Simulation summary

- TaSbO5 (space group No. 38), neutral Li at an interstitial site (Li_i), supercell size: 28 atoms: PBEsol largest shift of a host atom 0.206 Å
- Sn4S6TeSe (space group No. 160): PBE volume 26.1 Å³ per atom
- MgZnSe2 (space group R3m): GLLB-SC theoretical smallest direct gap 2.966 eV
- Sn2GeSeTe2 (space group No. 156): PBEsol elastic constant C13 29.26 GPa, elastic constant C33 53.81 GPa, elastic constant C44 41.01 GPa, Poisson's ratio (Hill average) 0.227
- GaAlSb2 (space group Cm), (010) surface, 5.5 Å film: WC theoretical band gap 0.00 eV
- WNbS2Se2 (space group No. 187): PBE+D3(BJ) lattice constant a 3.291 Å, lattice constant c 12.30 Å, density 7.182 g/cm³, mean distance to the nearest neighbour 2.501 Å, mean distance from Nb to its 6 nearest neighbours 2.465 Å
- (11-20) ZrHfN2 surface (space group No. 187), slab thickness = 7.9 Å: PBEsol density of states within about 0.2 eV of the Fermi level 0.541 states/eV per atom
- 1T-platinum diselenide, 2D slab, 2-layer: PBE+D3(BJ) cleavage energy 0.71 J/m²
- Tl2O (thallium(I) oxide) (space group No. 166), 2D slab, 1-layer-thick film: optB86b-vdW theoretical band gap 1.01 eV
- BiSb3Te6, 2D slab: PBEsol electron affinity 4.35 eV
- (100) GePb2 surface (space group No. 119), slab thickness = 4.7 Å: PW91 density of states within about 0.2 eV of the Fermi level 0.667 states/eV per atom
- Zr3CN (space group No. 148), neutral C interstitial (C_i), 30-atom cell, chemical potentials of the pure elements: PBEsol formation energy -1.50 eV
- GaAl5N6, thin film exposing the (10-10) face, t_film ≈ 9 Å, surface ∥ parent {11-20}_hex: HSE06@PBE electron affinity 2.65 eV
- SnSi4C5 (space group No. 156), neutral vacant Si site (VSi) (site 3 of 4), supercell size: 30 atoms: PBEsol (remark: doubtful: the moment doesn't fit the electron count, so bands are partly filled on this k-mesh) net spin moment of the cell 0.723 μB, largest spin moment on one atom 0.278 μB
- ZrNiAl (space group P-62m), (10-10) surface, 6.0 Å film: PBE mean distance to the nearest neighbour 2.544 Å, distance between the film's outermost nuclei 4.518 Å, shortest distance between two atoms 2.431 Å
- CeZr3O8 (space group Pm-3m): r²SCAN formation energy -3.66 eV per atom
- (110) Cu2ZrSc surface (space group No. 123), slab thickness = 9.0 Å: PBEsol work function 3.68 eV
- (100) NbSiAs surface (space group No. 129), slab thickness = 10.4 Å: PBE density of states within about 0.2 eV of the Fermi level 0.415 states/eV per atom
- ScAgS2 (space group No. 160), neutral vacant Sc site (VSc), 28-atom cell, chemical potentials of the pure elements: MS2 (remark: doubtful: it includes the strain energy of another functional's geometry) formation energy 8.13 eV
- Zn4HgMg3S8 (space group No. 160): PET-OMAD-S (machine-learned potential) volume 21.1 Å³ per atom
- WTe2 (tungsten ditelluride) (space group No. 160), 2D slab, 3-layer: PBE (remark: doubtful) electron affinity 3.79 eV
- (10-10) NiRu surface (space group No. 166), slab thickness = 3.7 Å: SevenNet-0 (machine-learned potential) surface energy 2.14 J/m²
- Co4TiSc (space group No. 216), neutral vacant Co site (VCo), 24-atom cell, chemical potentials of the pure elements: PBE (remark: doubtful) formation energy 1.90 eV
- Ge4SeS3, 2D slab: PET-OMAD-S (machine-learned potential) highest zone-centre vibration of the computed cell 321.2 cm⁻¹, energy of mixing from GeSe and GeS as such sheets 5.169 meV/atom